First-principles data

Cd2S2TeZn (space group Cm, #8) by Stillinger-Weber (force field) → energy of mixing from Zn3S2Te and Cd3S2Te in the Imm2 structure 13.71 meV/atom